AlN(0001) slab with three F adatoms per four first-layer Al atoms, surface F atom (bonded to Al, and to Si of the adsorbate; level with the adsorbate-free surface's top heavy atom) beside reacted SiH2Cl2 (split into ClH2Si (on Al and F) and Cl (on Al)), coverage 1.00 per nm² / r²SCAN+rVV10 (remark: the slab has an unscreened polarization field; other products may be lower) / F–Al bond length 1.87 angstrom / surface–adsorbate F–Si bond length 1.66 angstrom